hexagonal Mg$_{5}$O$_{6}$Zn (space group No. 187), +1% biaxial strain in the (11-20) plane by rigid-ion Morse (force field) → strain-induced change in total energy 1.012 meV atom⁻¹, mean biaxial stress (tension positive) 1.454 GPa
trigonal PtS$_{6}$SnZr (space group No. 156), +0.75% shear strain between [11-20] and [1-100] by rev-vdW-DF2 → strain-induced change in total energy 0.214 meV atom⁻¹, shear component of the stress tensor 0.428 GPa
rhombohedral Br$_{6}$K$_{2}$LaRb (space group No. 146), +1% biaxial strain in the (0001) plane, other dimensions held by WC → strain-induced change in total energy 0.875 meV atom⁻¹, mean biaxial stress (tension positive) 0.336 GPa
tetragonal ordered In$_{0.8}$Ga$_{0.2}$As$_{0.8}$Sb$_{0.2}$ (space group No. 119), +1.5% biaxial strain in the (001) plane by r2SCAN+D3(BJ)-ATM → strain-induced change in total energy 3.098 meV atom⁻¹, mean biaxial stress (tension positive) 1.149 GPa
SnPbGe4S2Te4 (space group Cm), +3% biaxial strain in the (001) plane, other dimensions held by DFT-r2SCAN → strain-induced change in total energy 10.43 meV atom⁻¹, mean biaxial stress (tension positive) 1.869 GPa
trigonal HfS$_{4}$Sn (space group No. 156), +1.5% uniaxial strain along [1-100] by rVV10 → strain-induced change in total energy 1.878 meV atom⁻¹, σ (uniaxial, tension positive) 1.700 GPa
monoclinic ordered GaAs$_{0.5}$Sb$_{0.5}$ (space group No. 8), +1.5% uniaxial strain along [100] by r2SCAN+D4 → strain-induced change in total energy 2.080 meV atom⁻¹, σ (uniaxial, tension positive) 1.744 GPa
tetragonal CrCu$_{2}$S$_{4}$ (space group No. 111), +2% biaxial strain in the (001) plane, other dimensions held by r2SCAN+rVV10 → strain-induced change in total energy 6.468 meV atom⁻¹, mean biaxial stress (tension positive) 2.499 GPa
orthorhombic ordered In$_{0.2}$Al$_{0.8}$N (space group No. 44), -3% biaxial strain in the (001) plane by PET-MAD-S 1.6 (machine-learned potential) → strain-induced change in total energy 18.53 meV atom⁻¹, mean biaxial stress (tension positive) -9.074 GPa
Ba3V2O8 (space group R-3m), -1% biaxial strain in the (0001) plane by TM → strain-induced change in total energy 1.380 meV atom⁻¹, mean biaxial stress (tension positive) -1.278 GPa
trigonal ordered AlTlS$_{0.5}$Se$_{1.5}$ (space group No. 156), -3% biaxial strain in the (0001) plane, other dimensions held by PET-OMat-S (machine-learned potential) → strain-induced change in total energy 16.84 meV atom⁻¹, mean biaxial stress (tension positive) -4.110 GPa
monoclinic ordered InSe$_{0.25}$S$_{0.75}$ (space group No. 8), +1% biaxial strain in the (100) plane by PET-OMAD-S+D3(BJ) (machine-learned potential) → strain-induced change in total energy 1.442 meV atom⁻¹, mean biaxial stress (tension positive) 0.890 GPa